{"formula": "SrCu2O3", "sg": "Cmmm", "xc": "rSCAN", "density of states within about 0.4 eV of the Fermi energy [states/eV per atom]": 0.291}
{"formula": "Ta2CuS4", "sg": "P3m1", "case": "phosphorus on the sulfur site (site 3 of 4), 1/16 substitution", "xc": "PBE+D3(BJ)", "remark": "doubtful", "density of states within about 0.4 eV of the Fermi energy [states/eV per atom]": 0.411}
{"formula": "TiWAl6", "sg": "C2/m", "case": "neutral missing aluminum atom (next to 8 Al, 2 Ti and 2 W), simulation box of 24 atoms", "xc": "DFT (r2SCAN)", "density of states within about 0.4 eV of the Fermi energy [states/eV per atom]": 0.345}
{"formula": "Ir2AgCu2Al5", "sg": "Cm", "case": "neutral missing copper atom (10-fold site), simulation box of 30 atoms", "xc": "DFT (r2SCAN)", "density of states within about 0.4 eV of the Fermi energy [states/eV per atom]": 0.351}
{"formula": "AuAg12In3", "sg": "Pmmm", "xc": "DFT (r2SCAN)", "density of states within about 0.4 eV of the Fermi energy [states/eV per atom]": 0.281}
{"formula": "Ti4Co7Ge6", "sg": "Im-3m", "xc": "DFT (r2SCAN)", "density of states within about 0.4 eV of the Fermi energy [states/eV per atom]": 0.581}
{"formula": "IrCoNiSi6", "sg": "Imm2", "case": "neutral cobalt-on-iridium antisite, simulation box of 36 atoms", "xc": "revPBE", "density of states within about 0.4 eV of the Fermi energy [states/eV per atom]": 0.260}
{"formula": "Ti3Ta2Si3", "sg": "Ama2", "xc": "DFT-PBEsol", "density of states within about 0.4 eV of the Fermi energy [states/eV per atom]": 0.767}
{"formula": "TiMoAl6", "sg": "C2/m", "case": "cadmium on the aluminum site (next to 8 Al, 3 Mo and 1 Ti), 1/18 substitution", "xc": "DFT-PBEsol", "density of states within about 0.4 eV of the Fermi energy [states/eV per atom]": 0.324}
{"formula": "GaAlNAs", "sg": "P3m1", "case": "neutral gallium-on-aluminum antisite, simulation box of 36 atoms", "xc": "r²SCAN+D3(BJ)", "remark": "doubtful", "density of states within about 0.4 eV of the Fermi energy [states/eV per atom]": 0.093}
{"formula": "NiB", "sg": "Cmcm", "case": "neutral H interstitial, 24-atom cell", "xc": "DFT (LDA)", "density of states within about 0.4 eV of the Fermi energy [states/eV per atom]": 0.341}
{"formula": "RhCd2", "sg": "P4/mmm", "case": "neutral rhodium-on-cadmium antisite, 24-atom supercell at -0.8% (001) epitaxial strain", "xc": "DFT-PBEsol", "density of states within about 0.4 eV of the Fermi energy [states/eV per atom]": 0.510}
{"formula": "SnSi5C3Ge3", "sg": "Cm", "xc": "rSCAN", "density of states within about 0.4 eV of the Fermi energy [states/eV per atom]": 0.092}
{"formula": "Fe2GeSi", "sg": "P-6m2", "xc": "DFT (LDA)", "density of states within about 0.4 eV of the Fermi energy [states/eV per atom]": 0.806, "spin polarization ratio near the Fermi energy [%]": -54.77, "largest on-site spin moment [μB]": 1.301}
{"formula": "InBP2", "sg": "R3m", "case": "neutral H interstitial, 28-atom cell", "xc": "DFT (r2SCAN)", "density of states within about 0.4 eV of the Fermi energy [states/eV per atom]": 0.176}
{"formula": "Ga5PSb4", "sg": "R3m", "case": "Ge substituting for Ga (site 3 of 5), 20% Ge", "xc": "TPSS", "remark": "doubtful", "density of states within about 0.4 eV of the Fermi energy [states/eV per atom]": 0.254}